Computed values

PBEsol on HSE06 geometries predicts that a Ga–Sc defect pair (Ga<sub>Hf</sub>–Sc<sub>Hf</sub>) in ordered Hf<sub>0.5</sub>Zr<sub>0.5</sub>O<sub>2</sub> (Pc) (polar orthorhombic phase, Hf and Zr in alternate (001) planes, charge -1, spin 1/2, about C1 symmetry, nucleus: Hf with 7 O at 2.03 to 2.31 Å, 4.7 Å from the atom with the most spin) (remark: this charge is never the stable one; the isotropic part lacks core polarization) has an isotropic component of the ¹⁷⁷Hf hyperfine tensor of 3.68 MHz and a ¹⁷⁷Hf anisotropic hyperfine parameter b (A∥ = a + 2b) of 1.30 MHz. HSE06-D3(BJ) on r²SCAN+rVV10 geometries gives a bilayer of GaSe-type Ga2SeTe (Te-Ga-Ga-Se from the bottom) on GaSe-type Ga2SeTe (Se-Ga-Ga-Te from the bottom) midway between AbbA BaaB and AbbA CbbC stacking (sites labeled bottom to top, uppercase for anions and lowercase for cations) (remark: not checked against measurements; sensitive to the layer spacing, which this method didn't relax) an E − E(AbbA BaaB) of 32.05 meV per unit cell. r²SCAN with HSE06 band edges gives Pb on the Al site in luzonite-type Ga<sub>0.75</sub>Al<sub>0.25</sub>As (chemically ordered alloy) (remark: this method missed its lab check on levels) an E<sub>ZPL</sub> (hole capture, initial charge 0) of 1.35 eV, a Franck–Condon shift for hole capture at charge 0 of 0.15 eV, an average phonon energy ⟨ħω⟩ for hole trapping at a defect of charge 0 of 23 meV, a lower limit on the Huang–Rhys factor for hole capture by a center of charge 0 of 6.3, a classical activation barrier to radiationless hole capture at a centre of charge 0 of 2.46 eV and an emission linewidth at 300 K for hole capture by the 0 charge state of 0.21 eV. HSE06 on r²SCAN geometries gives a Zn atom (bonded to 4 O; 3.91 Å from the defect) at interstitial H (charge -1; as a hydroxyl; nearest metals Zn at 2.4 Å, Ga at 2.6 Å, Zn at 2.6 Å, Ga at 2.6 Å and Zn at 3.0 Å) in amorphous Ga-Zn oxide (Ga:Zn = 1:2) (remark: such values missed their lab check; a learned potential made the glass; metals trap two of the electrons, and in HSE06 such forms are almost never as stable as charge +1) a C_Q(⁶⁷Zn) of 40.1 MHz. RPBE predicts that Pd<sub>2</sub>Si (palladium silicide) (P-62m) (Fe<sub>2</sub>P structure, sheared on the (0001) plane in the [-12-10] direction, all other stresses zero) (remark: the same calculation in r2SCAN missed its lab check) has an ideal shear strength τ<sub>max</sub> (first peak of true stress vs. strain) of 8.84 GPa. TASK predicts that substitutional C on an O site near the amorphous HfO<sub>2</sub>/amorphous InGaZnO<sub>4</sub> interface (in the amorphous InGaZnO<sub>4</sub>, 0.9 Å away from interface 1) (remark: one site in one model; a metastable level in HSE06; the glass itself may hold the carrier; the same calculation in HSE06 missed its lab check) has a -1/-2 CTL referenced to the VBM of amorphous InGaZnO<sub>4</sub> of 2.33 eV. ωB97M-V//ωB97X-D3(BJ) predicts that the protonolysis reaction SiH<sub>2</sub>(CH<sub>3</sub>)<sub>2</sub>(g) + H<sub>2</sub>(g) → SiH<sub>3</sub>CH<sub>3</sub>(g) + CH<sub>4</sub>(g) has a ΔH of reaction at 298 K of -14.0 kJ/mol, a reaction Gibbs energy Δ<sub>r</sub>G at 100 °C and 1 bar of -19.4 kJ/mol, a reaction Gibbs energy Δ<sub>r</sub>G at 200 °C and 1 bar of -20.2 kJ/mol, a reaction Gibbs energy Δ<sub>r</sub>G at 300 °C and 1 bar of -20.7 kJ/mol and a reaction Gibbs energy Δ<sub>r</sub>G at 400 °C and 1 bar of -20.9 kJ/mol. r2SCAN meta-GGA predicts that an O atom (bonded to 1 Ga and 2 Zn; 3.18 Å from the defect) at an O vacancy (charge 0; the missing O was bonded to 3 Ga; nearest metals Ga at 1.4 Å, Ga at 1.9 Å, Ga at 2.7 Å, Zn at 3.2 Å and Ga at 3.5 Å) in amorphous GaZnO_x (Ga/Zn = 2/1) (remark: not checked against measurements; a learned potential made the glass; with the core hole its sign may differ) has an O 1s binding energy shift in the initial-state approximation, relative to the O mean in the pristine film of -0.62 eV and a defect-induced initial-state shift in the O 1s binding energy of the same atom of -0.19 eV. r²SCAN+rVV10 predicts that the reaction S-S + H2O → S-OH + H-S of one molecule with one S-S bond in glassy GeS<sub>2</sub> (min. found across such bonds) (remark: barely checked against measurements; a learned potential made the glass; probably about 0.2 eV too low, to judge by coupled cluster on molecules) has a barrier height ΔE‡ relative to the infinitely separated molecule and glass of 1.65 eV. PBEsol on rescaled r²SCAN geometries predicts that one additional B atom incorporated in an amorphous TiSi matrix (in one cell, at the most stable site, with nearby atoms Si 2.06, Si 2.08, Ti 2.19, Ti 2.26, Ti 2.27, Ti 2.37, Ti 2.38 Å away, without zero-point energy) (remark: not checked against measurements; a learned potential made the glass) has a per-atom solution energy at the ground-state site, relative to α-rhombohedral boron of -0.80 eV. DFT-LDA gives the P21/c monoclinic phase of Hf<sub>0.25</sub>Zr<sub>0.75</sub>O<sub>2</sub> with Al dopants at 6.25% of cation sites and charge-neutralizing O vacancies at 1.56% of sites (stress-free, Zr<sub>23</sub>Hf<sub>7</sub>Al<sub>2</sub>O<sub>63</sub> SQS supercell, one configuration) (remark: not checked against measurements) a mean high-frequency relative permittivity of 5.09. HSE06 hybrid DFT gives Cd on Zn's site in MgZn3Se4 (P-43m) (an ordered alloy) a distance between Cd and its nearest neighbor Se in the 0 charge state of 2.61 angstrom and a magnitude of the Cd displacement from its lattice site for defect charge 0 of 0.00 angstrom. r2SCAN meta-GGA gives a Zn atom (bonded to 4 O; to 5 O without the defect; 2.35 Å from the defect) at an O vacancy (charge +2; the missing O was bonded to 3 Ga and 1 Zn; nearest metals Ga at 2.1 Å, Ga at 2.3 Å, Ga at 2.3 Å, Zn at 2.4 Å and Ga at 3.0 Å) in amorphous In-Ga-Zn oxide (In:Ga:Zn = 1:3:2) (remark: not checked against measurements; a learned potential made the glass; without the cell's charged background, about 0.2 eV higher per unit of positive charge; with the core hole its sign may differ) a Zn 1s binding energy shift in the initial-state approximation, relative to the Zn mean in the pristine film of 0.25 eV and a defect-induced initial-state shift in the Zn 1s binding energy of the same atom of 0.30 eV. ωB97X-D3(BJ) predicts that the protolysis reaction TaI<sub>5</sub>(g) + (CH<sub>3</sub>)<sub>3</sub>CNH<sub>2</sub>(g) → Ta((CH<sub>3</sub>)<sub>3</sub>CNH)I4(g) + HI(g) has a first reactant's reacting Ta–I bond length of 2.61 angstrom, a Mayer bond order (MBO) of the reactive Ta–I bond in the first reactant of 1.26, a Hirshfeld charge of Ta in the first reactant of 0.34 e, a bond distance d(H–N) (reactant 2, reacting bond) of 1.02 angstrom and a H–N Mayer bond order in the second reactant (reacting bond) of 0.99. ωB97X-D3(BJ) gives the protonolysis reaction TaH<sub>2</sub>(CH<sub>3</sub>O)<sub>3</sub>(g) + H<sub>2</sub>(g) → TaH<sub>3</sub>(CH<sub>3</sub>O)<sub>2</sub>(g) + CH<sub>3</sub>OH(g) a length of the newly formed Ta–H bond in the first product of 1.77 angstrom, a Mayer bond order (MBO) of the newly formed Ta–H bond in the first product of 0.97, a Hirshfeld partial charge on the Ta atom of the first product of 0.59 e, a distance between the newly bonded H and O atoms in the second product of 0.96 angstrom and a second-product Mayer bond order for the newly created H–O bond of 0.98. r²SCAN+rVV10 gives the etch step (*Si)2(*SiH)Si• + SF4(g) → (*Si)2(*SiH)SiF + SF3(g) (the dangling bond taking F from SF4) on dimerized Si(100)-(2×1) with one terminal Si-H bond per dimer atom (simulation cell of 1.18 nm²) (remark: this method missed its lab check on barriers; semilocal DFT tends to lower or remove radicals' barriers) a ΔE‡ relative to the adsorbed reactants of 0.48 eV, an E<sub>TS</sub> (relative to separated reactants) of -0.15 eV and a ΔE‡_rev (adsorbed products → TS) of 1.82 eV. HSE06 on r²SCAN+rVV10 geometries predicts that hafnium-doped wurtzite Al<sub>0.75</sub>Sc<sub>0.25</sub>N (6.25% of the cation sites) with 2.08% compensating cation vacancies (Al<sub>32</sub>Sc<sub>12</sub>Hf<sub>3</sub>N<sub>48</sub> SQS (one configuration), (0001) film strained biaxially by 0%, homogeneous +P to -P or reverse switching through the layered hexagonal structure) (remark: not checked against measurements) has a switching barrier E<sub>b</sub> of 198.4 meV per formula unit. HSE06 on r²SCAN geometries predicts that an In atom (bonded to 5 O at 2.06 to 2.65 Å) in amorphous phase of In-Ga-Zn-O with 5:1:6 cation stoichiometry (defect-free quenched configuration #5) (remark: such values missed their lab check, which had only other elements; a learned potential made the glass) has a ¹¹⁵In quadrupolar coupling constant C_Q of 306 MHz. LC-ωPBE-D3(BJ)/SMD//B3LYP-D4 predicts that oxidative attack by aqueous H<sub>2</sub>SO<sub>5</sub> on the Ge–H bond of the Ge model cluster Ge(GeH<sub>3</sub>)<sub>3</sub>-H (3 additional explicit water molecules, 1 M preassociated etchant, single-step oxidation) (remark: this method missed its lab check; B3LYP-D4 and ωB97M-V disagree, so the saddle may be misplaced; ωB97M-V's barriers for Ge and SiGe are far above those from measured etch rates) has a maximum Gibbs energy rise from the reactants or any minimum to a later transition state at 25 °C of 126.0 kJ/mol and a log10 of the per-bond transition state theory rate in s⁻¹ at 25 °C with 1 M preformed etchant complex of -9.3. transition-state theory on r²SCAN+rVV10 predicts that the etch step (*O)2SiF(OH) + HF(g) + NH3(g) → (*O)SiF2(OH) + *OH + NH3(g) (HF breaking the Si-O back bond, with NH3 as the proton's relay) on hydroxylated α-quartz SiO<sub>2</sub>(0001) surface with a geminal silanol density of 9.7 OH/nm² (surface area of 1.44 nm² per cell) (remark: this method missed its lab check on barriers) has a log10 of the kinetic constant in s⁻¹ for the adsorbed molecule passing over the barrier at 25 °C of -6.3, a log10 of the kinetic constant in s⁻¹ for the adsorbed molecule passing over the barrier at 250 °C of 1.8 and a log10 of the kinetic constant in s⁻¹ for the adsorbed molecule passing over the barrier at 600 °C of 6.1. rev-vdW-DF2 predicts that MoCl<sub>5</sub>* → MoCl<sub>4</sub>* + Cl* on Mo(321) precovered with 5.4 Al/nm² (in-plane cell area 1.11 nm²) (remark: this method missed its lab check on clean surfaces' barriers) has an E<sub>a</sub>,app (from the gas-phase reactant) of -4.82 eV. HSE06 hybrid DFT gives a B–Mg defect pair (B<sub>C</sub>–Mg<sub>Si</sub>) in 4H-SiC (4H polytype, charge 0, spin 1/2, on the hexagonal site of Si and the quasi-cubic site of C, about C1 symmetry, nucleus: Si with 4 C at 1.86 to 1.89 Å, 1.86 Å from the atom with the most spin, the lower in isotropic coupling's size of 2 such) (remark: this charge is never the stable one) a Voronoi atomic spin population ρ of 0.001 electrons, a s-orbital spin population in the atom's PAW sphere of -0.003 electrons, a p contribution to the site's PAW-sphere spin magnetisation of -0.007 electrons and a N<sub>d</sub>↑ − N<sub>d</sub>↓ in the atom's PAW sphere of 0.009 electrons. B3LYP-D4/C-PCM predicts that the second intermediate in the aqueous cleavage of the Si-N bond of Si(NHSiH3)2(OH)-NHSiH3 (a cluster model of silicon nitride) by HO2⁻ (keeping its O-O bond) (3 further explicit waters, etchant at 1 mol/L, associative path; at this point: adduct) has a Si(central)–N(leaving) bond length of 1.737 angstrom. TASK on r²SCAN geometries predicts that silicon-doped GaAlAs<sub>2</sub> (P-4m2) containing 3.4×10²⁰ cm⁻³ of substitutional Si_As (1.56% of that sublattice) (ordered alloy, periodic dopants in charge state q = 0, undoped lattice parameters from r2SCAN, w/o SOC) (remark: not checked against measurements) has a Fermi energy measured down from the top of the valence band in the dopant-free host with as many holes and a uniform neutralizing background of 0.126 eV.